First-principles data

Calculations on the reaction Mg(OCH3)* + Cl* → Mg vacancy + MgCl(OCH3)(g) at a top Mg atom (originally bonded to 5 Cl) on MgCl<sub>2</sub>(10-14) (1.56 nm² cell) with ωB97M-V//r2SCAN+rVV10 (remark: not checked against measurements) yield a desorption energy of the etch product of 4.02 eV.